r2SCAN+U predicts that trigonal RuCoPbO6 [No. 149] has an atomic volume of 11.2 Å³ per atom.
DFT-r2SCAN gives Ba2GdNbO6 [Fm-3m] a hole effective density of states (Nv) at room temperature of 1.5e+20 cm^-3, a ΔE to next VB (same spin) of 0.00 eV and a splitting between the highest spin-up and highest spin-down valence states of 0.14 eV.
DFT-HSE06 gives trigonal VZnLiF6 [No. 150] a calculated minimum vertical gap between the valence and conduction bands of 3.69 eV.
DFT-r2SCAN gives tetragonal PtScCa [No. 129] a modulus of elasticity in shear of 13.9 GPa, a Young's modulus E of 38.7 GPa, a Poisson ratio of 0.39, a mass per unit volume of 6.30 g cm⁻³, a K of 59.1 GPa and an elastic anisotropy index Aᵁ of 0.16.
DFT-r2SCAN predicts that tetragonal Zn2Ir4ZrMg [No. 123] has a formation energy of -0.52 eV/atom.
DFT-r2SCAN predicts that Sr2Ca3Au4 [P21/c] has a density of states at the Fermi level with spin-orbit coupling of 0.53 per eV per atom.
DFT-r2SCAN predicts that tetragonal Pt5Ta3 [No. 123] has a DOS at the Fermi level of 0.60 per eV per atom.
r2SCAN+rVV10 gives Rb5SbS4Br2 [Amm2] an atomic volume of 37.0 Å³ per atom.